Task: estimate the HISS result for the (101̄0) facet of AlCu₂ (space group P3̄m1) (10.7-Å-thick slab) (remark: doubtful: it includes the strain energy of another functional's geometry).
Answer: surface formation energy 1.79 J/m2

Q: What does r2SCAN meta-GGA give for AlFe₅V₄ (space group P4/mmm) (remark: doubtful)?
A: The volume per atom is 12.0 Å3/atom.